Calculated properties

We ran optB88-vdW on neutral Hf_In in hexagonal In2PtHf6 in P-62m (27-atom cell) and found that its DOS near EF (about ±0.4 eV) is 0.930 states/eV per atom.
When Mo substituting for Ti (site 2 of 3) in Ti3WAl2C2 in P3m1 (1 in 12) is calculated with r²SCAN+SOC, the DOS near EF (about ±0.4 eV) is 0.415 states/eV per atom.
We ran r²SCAN+rVV10 on Sc2InAlC in P4/mmm and found that its DOS near EF (about ±0.4 eV) is 0.222 states/eV per atom.
When EuZn2 in Imma is calculated with HSE, the DOS near EF (about ±0.4 eV) is 0.560 states/eV per atom, the spin polarization near EF is 9.54 % and the largest on-site spin moment is 7.035 Bohr magnetons.
When Al_Mg in tetragonal Ga2MgCa in P4/mmm (1 in 8) is calculated with vdW-DF-cx, the DOS near EF (about ±0.4 eV) is 0.344 states/eV per atom.
We ran GGA-PBEsol on neutral Si_Cu in trigonal CuNi3Ca2Si2 in P3m1 (32-atom cell) and found that its DOS near EF (about ±0.4 eV) is 0.494 states/eV per atom.
When neutral V_S in rhombohedral Sc4SeS2 in R-3m (28-atom cell) is calculated with HSE12s, the DOS near EF (about ±0.4 eV) is 0.513 states/eV per atom.
We ran HSE on neutral V_Ge (next to 3 Ni and 6 Ti) in trigonal NiTiGe in P31m (27-atom cell) and found that its DOS near EF (about ±0.4 eV) is 0.471 states/eV per atom.